| Formula | Case | Theory | Remark | Result |
|---|---|---|---|---|
| Cl at the Σ5 (001) twist grain boundary in bcc Mo | one solute atom per 0.99 nm² | DFT (r2SCAN) | only its sign was checked against measurements | solute-induced change in the work of separation per solute atom in the Rice-Wang model, lowest-energy site on either fracture surface (negative = embrittling) -4.38 eV; W_sep(segregated) − W_sep(clean), solute at the lowest-energy site on either fracture surface -0.71 J/m2 |
| substitutional Cl on Si sites at the (114)[1-10] symmetric tilt grain boundary of C11b-MoSi₂ | solute coverage of one atom per 0.81 nm² | DFT (PBEsol) | not checked against measurements; the fracture surfaces are metastable | change in Griffith work of interfacial separation per solute atom (Rice-Wang, negative if embrittling), solute kept at the site where cleavage finds it -2.25 eV |
| Si at the Σ13 (31-40)[0001] symmetric tilt grain boundary in hcp Ru | one solute atom per 0.83 nm² | DFT (PBEsol) | only its sign in r2SCAN was checked against measurements | solute-induced change in the work of separation per solute atom in the Rice-Wang model, lowest-energy site on either fracture surface (negative = embrittling) -0.49 eV |
| interstitial H at the coincidence interface of tetragonal MoSi2(110) with bcc Ta(110) | interfacial solute density of one atom per 1.06 nm², 3:7 surface cells in coincidence at 24.7°, tantalum layer strained by 1.4% and -3.1% | DFT (r2SCAN) | this method missed its lab check; an idealized interface, with no sites tried inside the Ta; the conductor would break within itself first | change in ideal work of separation per segregant atom, Rice-Wang thermodynamic model, segregant on the Ta fracture surface (negative if embrittling) -0.66 eV; work of separation with solute minus that without, per area (solute on the Ta side of the fracture) -0.10 J/m2 |
| F at the coincidence interface of Rh(111) with Ti-terminated TiN(111) | one solute atom per 1.00 nm², matched at 16:13 surface cells, rotated by 13.9°, TiN strained by -0.4% and -0.4% | DFT (PBEsol) | the same calculation in r2SCAN missed its lab check; an idealized interface, with no sites tried inside the TiN; the conductor would break within itself first | change in Griffith work of interfacial separation per solute atom (Rice-Wang, negative if embrittling), solute on the TiN fracture surface -4.33 eV |
| tantalum segregated at the Mo(110)∥N-terminated wz-AlN(000-1) coincidence interface | one impurity atom per 0.84 nm², near-coincidence match of 6:5 surface cells, in-plane rotation 19.5°, misfit accommodated by straining AlN 1.4% and -0.6% | DFT (r2SCAN) | this method missed its lab check; an idealized interface, with no sites tried inside the AlN; includes a transfer of charge that parted faces wouldn't have | change in Griffith work of interfacial separation per solute atom (Rice-Wang, negative if embrittling), solute on the AlN fracture surface -3.18 eV; change in Griffith work of interfacial separation due to the solute, per unit area, solute on the AlN free surface after cleavage -0.60 J/m2 |
| interstitial O atom at the Σ5 (210)[001] symmetric tilt boundary of L1₂ Al₃Sc | solute coverage of one atom per 1.12 nm² | RPBE | not checked against measurements | solute-induced change in the work of separation per solute atom in the Rice-Wang model, lowest-energy site on either fracture surface (negative = embrittling) -0.86 eV |
| Si at the Cu(111)/TaN(0001) coincidence interface with Ta-terminated WC-type TaN | one impurity atom per 0.66 nm², near-coincidence match of 4:3 surface cells, in-plane rotation 30°, misfit accommodated by straining TaN -0.6% and -0.6% | DFT (r2SCAN) | this method missed its lab check; an idealized interface, with no sites tried inside the TaN; the host has moments that may be an artifact; the conductor would break within itself first | change in ideal work of separation per segregant atom, Rice-Wang thermodynamic model, segregant on the Cu fracture surface (negative if embrittling) 0.13 eV; work of separation with solute minus that without, per area (solute on the Cu side of the fracture) 0.03 J/m2 |
| Ti at the Σ7 symmetric tilt GB with (321) boundary plane and [-111] rotation axis in fcc Cu | solute coverage of one atom per 0.96 nm² | DFT (r2SCAN) | only its sign was checked against measurements | solute-induced change in the work of separation per solute atom in the Rice-Wang model, lowest-energy site on either fracture surface (negative = embrittling) 0.24 eV; W_sep(segregated) − W_sep(clean), solute at the lowest-energy site on either fracture surface 0.04 J/m2 |
| interfacial C in the Ru(0001)/Ti-TiN(111) coincidence interface (Ti-terminated TiN) | one impurity atom per 1.01 nm², near-coincidence match of 16:13 surface cells, in-plane rotation 13.9°, misfit accommodated by straining TiN 0.3% and 0.3% | DFT (r2SCAN) | this method missed its lab check; an idealized interface, with no sites tried inside the TiN; the conductor would break within itself first | change in ideal work of separation per segregant atom, Rice-Wang thermodynamic model, segregant on the Ru fracture surface (negative if embrittling) 0.27 eV; work of separation with solute minus that without, per area (solute on the Ru side of the fracture) 0.04 J/m2 |
| Al substituting for Ti at the coincidence interface of C54 TiSi2(001) with two sheets of graphene | one solute atom per 0.59 nm², matched at 1:4 surface cells, rotated by 0.1°, graphene strained by -2.8% and -3.4%, with a the shortest axis and c the longest | RPBE+D4 | the same calculation in r2SCAN missed its lab check; an idealized interface, with no sites tried inside the graphene | change in Griffith work of interfacial separation per solute atom (Rice-Wang, negative if embrittling), solute on the TiSi₂ fracture surface -0.18 eV |
| substitutional S at the Al site of the Σ5 (310)[001] symmetric tilt grain boundary in CsCl-type IrAl | solute coverage of one atom per 0.85 nm² | DFT (PBEsol) | not checked against measurements | solute-induced change in the work of separation per solute atom in the Rice-Wang model, lowest-energy site on either fracture surface (negative = embrittling) -1.75 eV |